Task: estimate the r2SCAN+rVV10 with HSE06 band edges result for YOI on Mo0.5W0.5Te2 (remark: this method failed a lab check: barrier for holes).
Answer: VBO (Mo₀.₅W₀.₅Te₂ relative to YOI) 1.97 eV

Q: What does r2SCAN+rVV10 with HSE06 band edges give for P3̄m1 Nd₂O₂S(0001)/Pm3̄m BaSnO₃(100) (remark: 4f levels left out)?
A: The VBO (Nd₂O₂S relative to BaSnO₃) is 1.46 eV and the CBO (Nd₂O₂S relative to BaSnO₃) is 2.76 eV.

Q: What does HSE06+SOC give for Al0.0625Ga0.9375N/AlN on Al0.4375Ga0.5625N(0001) (remark: this method failed a lab check: barrier for holes)?
A: The VBO (Al₀.₀₆₂₅Ga₀.₉₃₇₅N relative to AlN) is 0.611 eV.

Q: What does r2SCAN+rVV10 give for R3̄m PtCoO₂(011̄2) on a Fd3̄m ZnRh₂O₄(110) substrate?
A: The shortest nearest-neighbor distance across the interface is 1.93 Å and the dipole potential step across the interface is 0.157 eV.

Task: estimate the r2SCAN+rVV10 with HSE06 band edges result for I4/mmm KrF₂(101)/P4₂/mnm TiO₂(110).
Answer: VBO (KrF₂ relative to TiO₂) -1.37 eV and CBO (KrF₂ relative to TiO₂) -0.105 eV

Q: What does r2SCAN+rVV10 with HSE06 band edges give for monolayer MoTe2 on ZrN(100) (remark: this method failed a lab check: a barrier's change between two contacts, against spectra)?
A: The Ec − EF at the interface is 0.467 eV and the EF − Ev at the interface is 0.909 eV.

Q: What does r2SCAN+rVV10 with HSE06 band edges give for a Cmcm Hf₃AlN(010) contact to F4̄3m CdTe(110) (remark: this method failed a lab check: a barrier's change between two metals on one substrate)?
A: The Ec − EF at the interface is 0.196 eV and the EF − Ev at the interface is 1.09 eV.

Q: What does r2SCAN+rVV10 with HSE06 band edges give for P6₃/mmc MgMoN₂(0001)/I4̄2d CuGaSe₂(103)?
A: The VBO (MgMoN₂ relative to CuGaSe₂) is 0.722 eV and the CBO (MgMoN₂ relative to CuGaSe₂) is 0.637 eV.

Q: What does r2SCAN+rVV10 with HSE06 band edges give for a Pbcn W₂C(101) contact to P1̄ Fe₃Al₂Si₃(001) (remark: this method failed a lab check: a barrier's change between two metals on one substrate)?
A: The Ec − EF at the interface is 0.843 eV and the EF − Ev at the interface is 0.162 eV.

Task: estimate the r2SCAN+rVV10 with HSE06 band edges result for F-43m LiZnN(110) on Pm-3m KMgF3(110).
Answer: VBO (LiZnN relative to KMgF₃) 6.96 eV and CBO (LiZnN relative to KMgF₃) -0.935 eV

Task: estimate the r2SCAN+rVV10 result for a (101̄7) slab of Bi₄Se₃S₃ in R3m, no. 160.
Answer: surface energy σ 0.50 J m-2

Task: estimate the HSE06+SOC result for the junction between GaP and GaP₀.₈₁₂₅As₀.₁₈₇₅ on a (001) AlP substrate.
Answer: CBO (GaP0.8125As0.1875 relative to GaP) 0.0675 eV, VBO (GaP relative to GaP0.8125As0.1875) -0.117 eV, calculated energy gap of GaP 2.15 eV and calculated energy gap of GaP0.8125As0.1875 2.10 eV

Task: estimate the r2SCAN+rVV10 with HSE06 band edges result for the HfS₂/WSTe vdW heterojunction (remark: unreliable, as it has next to no gap; this method failed a lab check: barrier for holes).
Answer: VBO (WSTe relative to HfS₂) 1.69 eV

Task: estimate the r2SCAN+rVV10 result for C222₁ Y₃TaO₇(110) on a P6₃mc ZnS(101̄0) [4H polytype] substrate.
Answer: work of separation (WoS) 1.00 J m-2, shortest nearest-neighbor distance across the interface 1.94 Å and dipole potential step across the interface -1.02 eV

Task: estimate the r2SCAN+rVV10 with HSE06 band edges result for a P4/mbm Mo₃B₂(201) contact to Fddd Ag₂SeO₄(011) (remark: this method failed a lab check: a barrier's change between two metals on one substrate).
Answer: Ec − EF at the interface 0.117 eV and EF − Ev at the interface 1.92 eV

Q: What does r2SCAN+rVV10 with HSE06 band edges give for I4/m Ga₂Te₅(101)/I4̄2d AgGaS₂(110)?
A: The VBO (Ga₂Te₅ relative to AgGaS₂) is 0.658 eV and the CBO (Ga₂Te₅ relative to AgGaS₂) is -0.118 eV.

Task: estimate the r2SCAN+rVV10 result for P63/mmc PtSb(10-10) on C2/c Ta2O5(110).
Answer: shortest nearest-neighbor distance across the interface 2.13 Å and dipole potential step across the interface -0.0979 eV

Task: estimate the r2SCAN result for YGa3 in Pm-3m.
Answer: volume per atom 19.1 A^3/atom

Task: estimate the r2SCAN+rVV10 with HSE06 band edges result for Pnma MoO₃(100)/Fm3̄m GeTe(100).
Answer: VBO (MoO₃ relative to GeTe) -2.93 eV and CBO (MoO₃ relative to GeTe) -0.00858 eV

Task: estimate the r2SCAN result for PdNi₂Si in Cmcm, no. 63.
Answer: bulk modulus K 201 GPa

Q: What does r2SCAN+rVV10 with HSE06 band edges give for a Fm3̄m Ag(100) contact to I4/mmm Sr₃Ti₂O₇(001) (remark: this method failed a lab check: a barrier's change between two metals on one substrate)?
A: The Ec − EF at the interface is 1.15 eV and the EF − Ev at the interface is 2.31 eV.

Q: What does r2SCAN+rVV10 give for P6₃mc AlN(101̄0) on a P2/c ScTaO₄(010) substrate?
A: The work of separation (WoS) is 2.28 J m-2, the shortest nearest-neighbor distance across the interface is 1.85 Å and the dipole potential step across the interface is 0.558 eV.

Q: What does r2SCAN+rVV10 give for F4̄3m GaAs(100) on a P2₁/c NdS₂(100) substrate?
A: The work of separation (WoS) is 1.01 J m-2, the shortest nearest-neighbor distance across the interface is 2.55 Å and the dipole potential step across the interface is 0.0532 eV.

Task: estimate the r2SCAN+rVV10 result for P-62m SrAs(10-10) on Fm-3m PbS(100).
Answer: work of separation (WoS) 0.911 J m-2, shortest nearest-neighbor distance across the interface 2.82 Å and dipole potential step across the interface -0.635 eV

Task: estimate the r2SCAN+rVV10 result for Pm3̄m LaSn₃(110) on a P6₃/mcm Zr₅Ge₃(101̄0) substrate.
Answer: work of separation (WoS) 2.60 J m-2, shortest nearest-neighbor distance across the interface 2.67 Å and work function of LaSn₃ minus that of Zr₅Ge₃ 0.714 eV

Q: What does r2SCAN+rVV10 give for Pbcn Mo₂C(101) on an I4̄2m Zr₃GeO₈(101) substrate (remark: this method failed a lab check: work of separation)?
A: The work of separation (WoS) is 2.27 J m-2.

Q: What does r2SCAN give for Si in Pt at 700 K?
A: The lowest site segregation energy ΔE_seg is -1.51 eV and the misfit volume ΔV is -2.89 Å3.

Q: What does r2SCAN+rVV10 give for F-43m BeS(110) on F-43m LiZnN(110)?
A: The work of separation (WoS) is 2.38 J m-2, the shortest nearest-neighbor distance across the interface is 1.68 Å and the dipole potential step across the interface is 2.24 eV.

Q: What does r2SCAN+rVV10 with HSE06 band edges give for LaOBr on WS2 (remark: this method failed a lab check: barrier for holes)?
A: The VBO (WS₂ relative to LaOBr) is 2.07 eV.

Task: estimate the r2SCAN+rVV10 with HSE06 band edges result for F4̄3m ScAuSn(100)/P6₃mc CdS(101̄0).
Answer: VBO (ScAuSn relative to CdS) 1.94 eV and CBO (ScAuSn relative to CdS) -0.0927 eV

Q: What does r2SCAN+rVV10 with HSE06 band edges give for Fm3̄m SrF₂(110)/F4̄3m CdS(110)?
A: The VBO (SrF₂ relative to CdS) is -3.56 eV and the CBO (SrF₂ relative to CdS) is 3.40 eV.

Q: What does r2SCAN+rVV10 give for VTa in Pm3̄m, no. 221?
A: The shear elastic modulus is 56 GPa and the elastic modulus (E) is 152 GPa.